formula & symmetry & method & calculated bandgap energy [eV] \\
\hline
Sr2GeS3 & C2/c & DD-r²SCANH & 3.58 \\